Calculated properties

## gas-phase reaction [PbBr2]2 → 2 PbBr2
CCSD(T)//PBE0-D3(BJ) results
remark: not checked against measurements
enthalpy change of dissociation at 298 K: 122.2 kJ/mol

## gas-phase reaction [InMe2(OMe)]2 → 2 InMe2(OMe)
PBE0-D3(BJ) results
remark: not checked against measurements
enthalpy change of dissociation at 298 K: 196.2 kJ/mol
ΔrS(298 K, 1 bar): 200 J/(mol K)

## gas-phase reaction Cu2I2 → 2 CuI
r2SCAN-D4//PBE0-D3(BJ) results
remark: not checked against measurements
ΔHd at 298 K (dissociation): 247.0 kJ/mol

## gas-phase reaction Rh2Cl2(CO)4 → 2 RhCl(CO)2
CCSD(T)//PBE0-D3(BJ) results
remark: not checked against measurements
ΔHd at 298 K (dissociation): 252.6 kJ/mol